DFT results

| formula | space group | system | functional | calculated band gap [eV] | experiment |
|---|---|---|---|---|---|
| Co3NiAl2 | Cm | -1.6% biaxial strain in the (100) plane | HSEsol | 0.00 | - |
| Nb2SSe3 | P3m1 | - | r2SCAN-L | 0.00 | - |
| Ag2Ni5Zr | I4/mmm | - | LDA (VWN) | 0.00 | - |
| moissanite-6H (CSi) | - | - | HSE06 | 2.92 | band gap = 3.03 eV (6H) |